## Al₂PAs (space group R3m, no. 160), (112̄0)-oriented surface, film thickness 17.8 Å
HSE06@PBE results
ionization potential: 5.88 eV

## Al₅P₄As (space group R3m, no. 160), (112̄0)-oriented surface, film thickness 5.8 Å
DFT-LDA results
electron affinity: 5.37 eV

## GaAlSb2 (space group Cm), (010) surface, 8.3 Å film
PET-MAD-S 1.6 (machine-learned potential) results
surface energy: 0.41 J/m²

## BiSbSeTe₂, sheet
r2SCAN meta-GGA results
electron affinity: 4.39 eV